Simulation summary

Ga2RhZr2 (P4/mbm) | DFT (r2SCAN) | formation enthalpy: -0.79 eV per atom
AlPtFeTi (F-43m) | DFT (r2SCAN) | Ti 3d partial density of states at the Fermi level per eV per Ti atom: 0.35 | Fe 3d partial density of states at the Fermi level per eV per Fe atom: 0.45 | Pt 5d partial density of states at the Fermi level per eV per Pt atom: 0.15 | Al 3p partial density of states at the Fermi level per eV per Al atom: 0.15
YRbSeS (P63mc) | r2SCAN+rVV10 | electron DOS mass mde: 1.4 m₀ | effective density of states in the conduction band at 300 K: 4e+19 cm^-3 | spacing of the two lowest CBs: 0.22 eV | hole effective mass: 1.0 m₀ | hole density-of-states effective mass: 3.3 m₀ | hole effective density of states (Nv) at 300 K: 1.5e+20 cm^-3
HgPbLi2Br6 (R3) | r2SCAN+rVV10 | formation enthalpy: -1.13 eV per atom